Within r²SCAN on r²SCAN+rVV10 geometries, a Hf atom (in Cl3Hf; bonded to 3 Cl, and to 3 O of the surface) of the adsorbed product of the step O-H* + HfCl4 → O-HfCl3* + HCl on hydroxylated monoclinic HfO2(-111), with 2.3 terminal OH and 2.3 bridging OH per nm² (coverage 0.76 per nm²) (remark: the product may have lower forms) is found to have a ground-state QTAIM charge of Hf of 2.51 e, a Q_Bader of Hf (final state, incl. core-hole charge) of 2.57 e and a Bader electrons gained by the adsorbate upon core-hole creation (overestimates the charge transfer) of 0.48.
A Hf atom (bonded to 5 O at 1.94 to 2.27 Å and 1 F at 2.20 Å; bonded to the added F; 3.0 Å into the monoclinic HfO2(010) from the electrode's outer plane) at F on O's site (2.0 Å into the monoclinic HfO2(010) from the electrode's outer plane) in a stack of monoclinic HfO2(010) between TiN(001) electrodes with 3.7 more O per nm² was studied in DFT (r2SCAN) (remark: one small model of the interface), where its ground-state QTAIM charge of Hf equals 2.72 e and its screening charge (electrons gained) on the core-hole atom in bands within roughly 1 eV of EF equals 0.43.
A Hf atom (bonded to 4 Br, and to O and 2 Ru of the surface) of intact adsorbed HfBr4 on O(2×2)/Ru(0001) surface with hcp-site O at 1/4 ML coverage (coverage 0.99 per nm²) was studied in r²SCAN on r²SCAN+rVV10 geometries (remark: partly dissociated, with a bond stretched by over 18%; a bond of the surface opens), where its ground-state QTAIM charge of Hf equals 2.14 e, its Q_Bader of Hf (final state, incl. core-hole charge) equals 1.89 e and its Bader electrons gained by the adsorbate upon core-hole creation (overestimates the charge transfer) equals 1.06.
A Hf atom (in C9H24HfN3O3; bonded to 3 N, and to 2 O of the surface) of the adsorbed product of the step O-Hf(NEtMe)3* + O3 → O-Hf(NEtMe)2(NMeCHMe-OOOH)* (earlier: Hf(NEtMe)4 binds at O-H and loses NEtMe as HNEtMe) on α-cristobalite SiO2 (101) with silanol number αOH = 4.9 nm⁻² (single silanols) (coverage 0.61 per nm²) was studied in r²SCAN on r²SCAN+rVV10 geometries (remark: the product may have lower forms), where its ground-state QTAIM charge of Hf equals 2.44 e, its Q_Bader of Hf (final state, incl. core-hole charge) equals 2.47 e and its Bader electrons gained by the adsorbate upon core-hole creation (overestimates the charge transfer) equals 0.20.
Within r²SCAN on r²SCAN+rVV10 geometries, a Hf atom (in C6H18HfN3; bonded to 3 N, and to O of the surface) of the adsorbed product of the step O-H* + Hf(NMe2)4 → O-Hf(NMe2)3* + HNMe2 on TiN(111) covered by 2/3 ML O + 1/3 ML OH, both on the N sites that continue the bulk lattice (coverage 1.08 per nm²) (remark: an idealized termination; the product may have lower forms) is found to have a ground-state QTAIM charge of Hf of 2.36 e.
A hydrogen interstitial next to an oxygen interstitial (H_i–O_i) in ordered Hf0.5Zr0.5O2 [Pc] (polar orthorhombic phase, Hf and Zr in alternate (001) planes, charge -3) was studied in DFT (r2SCAN), where its QTAIM charge of a single Hf atom 2.6 Å away from the defect centre equals 2.62 e, its QTAIM charge of a single O atom 2.7 Å away from the defect centre equals -1.33 e, its QTAIM charge of a single O atom 2.8 Å away from the defect centre equals -1.32 e, its QTAIM charge of a single Hf atom 2.8 Å away from the defect centre equals 2.60 e, its QTAIM charge of a single O atom 2.9 Å away from the defect centre equals -1.32 e and its QTAIM charge of a single O atom 3.2 Å away from the defect centre equals -1.31 e.
One Hf atom replacing Si at a (6,2) stacking fault (double Shockley type) on the (0001) plane of SiC [P63mc] (4H polytype, Zhdanov numbers counted towards the Si face, charge 0) was studied in r²SCAN (VASP), where its hafnium Bader net charge at the nearest site to the fault plane equals 2.0 e, its distance from Hf on the site closest to the fault plane to its nearest C neighbor equals 2.087 Å, its Hf off-site displacement (site nearest the fault plane) equals 0.01 Å, its Q_Bader(Hf), far from the fault equals 2.0 e, its d_min(Hf–C) far from the fault equals 2.092 Å and its off-center displacement of Hf far from the fault equals 0.06 Å.
Within DFT (r2SCAN), a Hf atom (bonded to 5 O at 2.09 to 2.20 Å and 1 B at 2.36 Å; bonded to the added B; 2.7 Å into the orthorhombic Hf0.5Zr0.5O2 from the electrode's outer plane that the polarization points towards) at interstitial B (1.6 Å into the orthorhombic Hf0.5Zr0.5O2 from the electrode's outer plane that the polarization points towards) in a stack of orthorhombic Hf0.5Zr0.5O2 thin film between (111)-oriented TiN electrodes, with 5.6 additional oxygen atoms per square nanometer (remark: one small model of the interface; the oxide has a head-to-head domain wall; includes a wider rearrangement of the stack; atoms move off their sites) is found to have a ground-state QTAIM charge of Hf of 2.37 e and a screening charge (electrons gained) on the core-hole atom in bands within roughly 1 eV of EF of 0.64.